Task: estimate the r²SCAN on HSE06 geometries result for vanadium incorporated on the Si sublattice adjacent to F incorporated on the C sublattice in 4H-carborundum (4H polytype, charge 0, spin 1, on the hexagonal site of Si and the quasi-cubic site of C, about Cs symmetry, nucleus: Si with 4 C at 1.85 to 1.91 Å, 3.07 Å from the atom with the most spin, mean of 2 alike) (remark: the isotropic part lacks core polarization).
Answer: ²⁹Si Fermi contact term -13.3 MHz and anisotropic HF interaction constant b for ²⁹Si (defined by A∥ = a + 2b) -0.84 MHz

Q: What does PBEsol on HSE06 geometries give for a Cr interstitial adjacent to a substitutional Sn atom (Cr_i–Sn_Si) in elemental silicon-I (charge +1, spin 5/2, about C2v symmetry, nucleus: Si with 4 Si at 2.34 to 2.36 Å, 4.54 Å from the atom with the most spin, mean of 4 alike) (remark: the isotropic part lacks core polarization)?
A: The ²⁹Si Fermi contact term is -3.66 MHz and the anisotropic HF interaction constant b for ²⁹Si (defined by A∥ = a + 2b) is -0.20 MHz.